Simulation summary

DFT (PBE) run on CEuSeZn2 (space group P3m1, trigonal), -3% biaxial strain in the (0001) plane finished: lattice strain perpendicular to the (0001) planes = 2.146 %